{"compound": "ordered LaTe0.5Se0.25S1.25", "space_group": "No. 1", "method": "optB88-vdW", "remark": "doubtful: it includes the strain energy of another functional's geometry", "mixing energy relative to La4Se3S5 and La4Te3S5 in the P1 structure [meV/atom]": 17.70}